Calculated properties

In the lab, bulk C (diamond, Fd-3m) shows a band gap of 5.5 eV (bulk). At the r²SCAN+rVV10 level, a (110)-oriented surface of diamond (C) (H-terminated 8.8 Å slab) shows a calculated band gap of 2.48 eV.
According to PBEsol+D3, MgZnTe2 [R3m] has a calculated smallest direct gap of 1.527 eV.
At the DFT-PBEsol level, monoclinic TiGeN₂O [Cc, No. 9] shows a volume of 15.4 Å³ per atom.
According to DFT-PBEsol, the orthorhombic TaGe₂ (001) surface [Fddd, No. 70] (8.9 Å thick film) has a surface energy of 1.84 J/m².
At the DFT-PBEsol level, the orthorhombic Cd₂SnO₄ (010) surface (14.9 Å thick film) shows a surface energy of 0.96 J/m².
At the DFT-PBEsol level, the monoclinic CdBiO₂Br (010) surface [P2₁/m, No. 11] (8.4 Å thick film) shows an electron affinity of 3.51 eV.
When NiSi (Pnma) is measured, the work function is 4.82 eV. According to DFT-PBEsol, the B20 NiSi (001) surface (8.9 Å thick film) has a work function of 4.79 eV.
According to SCAN, the tetragonal GaPSe₄ (100) surface [I-4, No. 82] (12.0 Å thick film) has an ionization energy of 6.13 eV.
At the DFT-r2SCAN level, the (10-10) surface of RuCu2Al6 [P-3m1] (14.1 Å film) shows a density of states within about 0.2 eV of the Fermi level of 0.439 states/eV per atom.
According to RPBE, ThSi2-type BaGe₂ (remark: doubtful: it includes the strain energy of another functional's geometry) has a formation energy of -0.45 eV per atom.
According to DFT-PBE, a neutral missing nitrogen atom (site 2 of 2) in beta-Sn₃N₄ (28-atom simulation cell) has a mean outward shift of the defect site's first shell of neighbours of -0.097 Å and a largest shift of a host atom of 0.150 Å.
According to MACE-MPA-0 (machine-learned potential), Cd2ZnSTe2 [Imm2] has a formation energy of -0.51 eV per atom.
At the DFT-PBEsol level, a neutral missing boron atom in AlB2-type TaB₂ [P6/mmm, No. 191] (24-atom simulation cell) shows a density of states within about 0.4 eV of the Fermi level of 0.259 states/eV per atom.
At the DFT-r2SCAN level, the L12 Fe₃Pd (111) surface (8.6 Å thick film) (remark: doubtful: it includes the strain energy of another functional's geometry) shows a surface energy of 2.02 J/m².
At the vdW-DF level, SiGe5 [P21] shows a formation energy of 0.20 eV per atom.
According to DFT-PBEsol, a sheet of Sb2Ge3O9 has an electron affinity of 2.35 eV.